- ScNiIn₂ (#63): r²SCAN volume 19 Å³/atom
- La₄RuSn₈ (#25): r²SCAN volume 28 Å³/atom